{"formula": "SiO2(101) (α-cristobalite, 4.9 single silanols/nm²)", "case": "reaction O-W(NtBu)2(NMe2)* + H2O → O-W(NtBu)(NHtBu)(NMe2)(OH)* (addition across a double bond; following O-H* + W(NtBu)2(NMe2)2 → O-W(NtBu)2(NMe2)* + HNMe2; the grafted W is bonded to one O of the surface), simulation cell of area 1.63 nm²", "xc": "transition-state theory on r2SCAN+rVV10", "remark": "not checked against measurements", "log10 of the rate of crossing the barrier in s⁻¹ (from the gas at 1 Torr, per free site, 400 °C)": 4.6, "log10 of the rate constant of crossing the barrier in s⁻¹ (from the adsorbed state, 100 °C)": 8.2, "log10 of the rate constant of crossing the barrier in s⁻¹ (from the adsorbed state, 200 °C)": 9.1, "log10 of the rate constant of crossing the barrier in s⁻¹ (from the adsorbed state, 300 °C)": 9.7, "log10 of the rate constant of crossing the barrier in s⁻¹ (from the adsorbed state, 400 °C)": 10.1}
{"formula": "bare Pd(111)", "case": "reaction NH3 → NH2* + H* (dissociative adsorption), 1.05 nm² cell", "xc": "transition-state theory on rev-vdW-DF2//r2SCAN+rVV10", "remark": "r2SCAN+rVV10 missed its lab check on barriers; its electronic state is in doubt", "log10 of the rate of crossing the barrier in s⁻¹ (from the gas at 1 Torr, per free site, 200 °C)": -1.1, "log10 of the rate of crossing the barrier in s⁻¹ (from the gas at 1 Torr, per free site, 300 °C)": -0.4, "log10 of the rate of crossing the barrier in s⁻¹ (from the gas at 1 Torr, per free site, 400 °C)": 0.2, "log10 of the rate constant of crossing the barrier in s⁻¹ (from the adsorbed state, 100 °C)": -4.3, "log10 of the rate constant of crossing the barrier in s⁻¹ (from the adsorbed state, 200 °C)": -0.7, "log10 of the rate constant of crossing the barrier in s⁻¹ (from the adsorbed state, 300 °C)": 1.7}
{"formula": "Si(100)-(2×1), with one H on each dimer atom", "case": "etch step (*Si)2(*SiH)Si• + NF3(g) → (*Si)2(*SiH)SiF + NF2(g) (the dangling bond taking F from NF3), 1.18 nm² cell", "xc": "transition-state theory on r2SCAN+rVV10", "remark": "this method missed its lab check on barriers; semilocal DFT tends to lower or remove radicals' barriers", "log10 of the rate of crossing the barrier in s⁻¹ (from the gas at 1 Torr, per free site, 25 °C)": 3.0, "log10 of the rate of crossing the barrier in s⁻¹ (from the gas at 1 Torr, per free site, 250 °C)": 3.1, "log10 of the rate of crossing the barrier in s⁻¹ (from the gas at 1 Torr, per free site, 600 °C)": 3.3, "log10 of the rate constant of crossing the barrier in s⁻¹ (from the adsorbed state, 25 °C)": 10.9, "log10 of the rate constant of crossing the barrier in s⁻¹ (from the adsorbed state, 250 °C)": 11.7}
{"formula": "clean (2×2)-reconstructed InP(111)A surface", "case": "reaction H2S(g) → SH* + H* (dissociative adsorption; SH goes to the In atom and H to the P atom) at two bonded surface atoms (bare In and bare P), surface supercell of 1.80 nm²", "xc": "transition-state theory on HSE06-D3(BJ)//r2SCAN+rVV10", "remark": "r2SCAN+rVV10 missed its lab check on barriers", "log10 of the rate of crossing the barrier in s⁻¹ (from the gas at 1 Torr, per free site, 400 °C)": 2.6, "log10 of the rate of crossing the barrier in s⁻¹ (from the gas at 1 Torr, per free site, 550 °C)": 2.6, "log10 of the rate of crossing the barrier in s⁻¹ (from the gas at 1 Torr, per free site, 700 °C)": 2.7, "log10 of the rate constant of crossing the barrier in s⁻¹ (from the adsorbed state, 400 °C)": 8.8, "log10 of the rate constant of crossing the barrier in s⁻¹ (from the adsorbed state, 550 °C)": 9.4, "log10 of the rate constant of crossing the barrier in s⁻¹ (from the adsorbed state, 700 °C)": 9.8}
{"formula": "otherwise unpassivated InN(10-10) surface", "case": "reaction H2(g) + Cl* → H* + HCl(g) (exchange with a surface group; the molecule's H atom bonds to the surface group's Cl atom, and the rest of the molecule stays on the surface) at a surface In atom, H* on an N next to the site, 1.61 nm² cell", "xc": "transition-state theory on rev-vdW-DF2//r2SCAN+rVV10", "remark": "not checked against measurements; the products lie above the transition state; the saddle may be that of another motion", "log10 of the rate of crossing the barrier in s⁻¹ (from the gas at 1 Torr, per free site, 400 °C)": -3.8, "log10 of the rate of crossing the barrier in s⁻¹ (from the gas at 1 Torr, per free site, 550 °C)": -2.4, "log10 of the rate of crossing the barrier in s⁻¹ (from the gas at 1 Torr, per free site, 700 °C)": -1.4}
{"formula": "bare (1-102) surface of α-Al2O3", "case": "etch step CH3Cl(g) → CH3 (on 1 O) + Cl (on 1 Al) (CH3Cl breaking its C-Cl bond), in-plane cell area of 1.22 nm²", "xc": "transition-state theory on rev-vdW-DF2//r2SCAN+rVV10", "remark": "not checked against measurements", "log10 of the rate of crossing the barrier in s⁻¹ (from the gas at 1 Torr, per free site, 250 °C)": -6.1, "log10 of the rate of crossing the barrier in s⁻¹ (from the gas at 1 Torr, per free site, 600 °C)": -2.7, "log10 of the rate constant of crossing the barrier in s⁻¹ (from the adsorbed state, 25 °C)": -12.2, "log10 of the rate constant of crossing the barrier in s⁻¹ (from the adsorbed state, 250 °C)": -1.6, "log10 of the rate constant of crossing the barrier in s⁻¹ (from the adsorbed state, 600 °C)": 4.1}
{"formula": "Cl-terminated Si0.5Ge0.5(100)-(2×1) with one Cl per dimer atom", "case": "etch step (*Si)2SiCl2 + HCl(g) → (*Si)SiCl3 + *SiH (HCl breaking the Si-Si back bond; once the site has reacted with 1 Cl2), target Si starting with two Si–Cl bonds (2.04, 2.06 Å) and two Si–Si bonds (2.33, 2.33 Å), 2.33 Å bond severed, in-plane cell area 1.22 nm²", "xc": "transition-state theory on RPBE//r2SCAN+rVV10", "remark": "r2SCAN+rVV10 missed its lab check on barriers; includes the strain of a crowded layer; one random arrangement of the alloy", "log10 of the rate of crossing the barrier in s⁻¹ (from the gas at 1 Torr, per free site, 25 °C)": -37.9, "log10 of the rate of crossing the barrier in s⁻¹ (from the gas at 1 Torr, per free site, 250 °C)": -20.6, "log10 of the rate of crossing the barrier in s⁻¹ (from the gas at 1 Torr, per free site, 600 °C)": -11.3}
{"formula": "strained Si0.25Ge0.75(001)-(2×1):H, lattice-matched in plane to Si (−3.0%), with the reaction site excluded from the H coverage", "case": "reaction Ge2H6(g) → GeH3* + GeH3* (dissociative adsorption) at the two atoms of one dimer (bare Si and bare Si), surface supercell of 2.36 nm²", "xc": "transition-state theory on RPBE//r2SCAN+rVV10", "remark": "r2SCAN+rVV10 missed its lab check on barriers; a lower path may exist; one random arrangement of the alloy", "log10 of the rate of crossing the barrier in s⁻¹ (from the gas at 1 Torr, per free site, 300 °C)": -8.3, "log10 of the rate of crossing the barrier in s⁻¹ (from the gas at 1 Torr, per free site, 400 °C)": -6.9, "log10 of the rate of crossing the barrier in s⁻¹ (from the gas at 1 Torr, per free site, 500 °C)": -5.8}
{"formula": "β-ZrF4(-111) surface", "case": "ligand transfer F* + Zn(CH3)2 → CH3* + ZnF(CH3), which hands CH3 to a top Zr atom (originally bonded to 6 F), cell area 1.80 nm²", "xc": "transition-state theory on rev-vdW-DF2//r2SCAN+rVV10", "remark": "r2SCAN+rVV10 missed its lab check on barriers; the products lie above the transition state", "log10 of the rate of crossing the barrier in s⁻¹ (from the gas at 1 Torr, per free site, 150 °C)": -5.1, "log10 of the rate of crossing the barrier in s⁻¹ (from the gas at 1 Torr, per free site, 250 °C)": -3.9, "log10 of the rate of crossing the barrier in s⁻¹ (from the gas at 1 Torr, per free site, 350 °C)": -3.0, "log10 of the rate constant of crossing the barrier in s⁻¹ (from the adsorbed state, 150 °C)": 1.6, "log10 of the rate constant of crossing the barrier in s⁻¹ (from the adsorbed state, 250 °C)": 3.5, "log10 of the rate constant of crossing the barrier in s⁻¹ (from the adsorbed state, 350 °C)": 4.8}
{"formula": "Ge(100)-(2×1):Br with one Br per dimer atom", "case": "etch step (*Ge)2(*GeBr)GeBr + H2O(g) → (*Ge)2(*GeBr)Ge(OH) + HBr(g) (H2O replacing Br), in-plane cell area of 1.28 nm²", "xc": "transition-state theory on r2SCAN+rVV10", "remark": "this method missed its lab check on barriers", "log10 of the rate of crossing the barrier in s⁻¹ (from the gas at 1 Torr, per free site, 25 °C)": -7.5, "log10 of the rate of crossing the barrier in s⁻¹ (from the gas at 1 Torr, per free site, 250 °C)": -3.5, "log10 of the rate of crossing the barrier in s⁻¹ (from the gas at 1 Torr, per free site, 600 °C)": -1.2, "log10 of the rate constant of crossing the barrier in s⁻¹ (from the adsorbed state, 25 °C)": -5.1, "log10 of the rate constant of crossing the barrier in s⁻¹ (from the adsorbed state, 250 °C)": 2.3, "log10 of the rate constant of crossing the barrier in s⁻¹ (from the adsorbed state, 600 °C)": 6.1}
{"formula": "clean GaAs(110), strained by +3.0% in its plane", "case": "reaction AsH3(g) → AsH2* + H* (dissociative adsorption; AsH2 goes to the Ga atom and H to the As atom) at two bonded surface atoms (bare Ga and bare As), 1.44 nm² cell", "xc": "transition-state theory on RPBE//r2SCAN+rVV10", "remark": "r2SCAN+rVV10 missed its lab check on barriers", "log10 of the rate of crossing the barrier in s⁻¹ (from the gas at 1 Torr, per free site, 400 °C)": -5.3, "log10 of the rate of crossing the barrier in s⁻¹ (from the gas at 1 Torr, per free site, 550 °C)": -3.9, "log10 of the rate of crossing the barrier in s⁻¹ (from the gas at 1 Torr, per free site, 700 °C)": -2.8}
{"formula": "wurtzite-phase ZnO(0001) ALD starting surface with 5.6 bridging hydroxyls (OH) per nm²", "case": "reaction O-Sn(iPr)(NMe2)2* + H2O → O-Sn(iPr)(NMe2)(OH)* + HNMe2 (co-reactant's ligand exchange; following O-H* + Sn(iPr)(NMe2)3 → O-Sn(iPr)(NMe2)2* + HNMe2; the grafted Sn is bonded to one O and one OH of the surface), surface supercell of 1.08 nm²", "xc": "transition-state theory on RPBE//r2SCAN+rVV10", "remark": "r2SCAN+rVV10 missed its lab check on barriers; a higher saddle may lie on the way; a lower path may exist; the barrier may be largely the molecule's release from another site; the polar slab has an unscreened field", "log10 of the rate of crossing the barrier in s⁻¹ (from the gas at 1 Torr, per free site, 200 °C)": 0.7, "log10 of the rate of crossing the barrier in s⁻¹ (from the gas at 1 Torr, per free site, 300 °C)": 0.9, "log10 of the rate of crossing the barrier in s⁻¹ (from the gas at 1 Torr, per free site, 400 °C)": 1.1, "log10 of the rate constant of crossing the barrier in s⁻¹ (from the adsorbed state, 100 °C)": 5.6, "log10 of the rate constant of crossing the barrier in s⁻¹ (from the adsorbed state, 200 °C)": 7.3, "log10 of the rate constant of crossing the barrier in s⁻¹ (from the adsorbed state, 300 °C)": 8.4}